ZrVO4 (space group P2/c), neutral O vacancy (3-fold site), 24-atom cell by r2SCAN meta-GGA -> largest shift of a host atom 0.301 Å
CuPt-ordered InGaSb$_{2}$, neutral Li at an interstitial site ($\mathrm{Li_{i}}$), 28-site supercell by r2SCAN meta-GGA -> largest shift of a host atom 0.140 Å